First-principles data

| Crystal | Space group | Case | Theory | ⁶⁹Ga quadrupole coupling constant [MHz] | Nuclear quadrupole coupling asymmetry η | Site spin magnetisation (Voronoi-cell integration) [electrons] | N_s↑ − N_s↓ in the atom's PAW sphere [electrons] | p contribution to the site's PAW-sphere spin magnetisation [electrons] | d-projected spin magnetization within the atom's PAW sphere [electrons] |
|---|---|---|---|---|---|---|---|---|---|
| wurtzite GaN | P63mc | Be on Ga's site next to interstitial F, charge -1, spin 1/2, about Cs symmetry, nucleus: Ga with 4 N at 1.92 to 1.96 Å, 1.92 Å from the atom with the most spin, mean of 2 alike | hybrid DFT (HSE06) | 20.4 | 0.84 | -0.005 | -0.003 | -0.006 | 0.003 |